Computed values

[r2SCAN] ordered Ga0.5Al0.5 (space group #12): formation energy = 0.09 eV/atom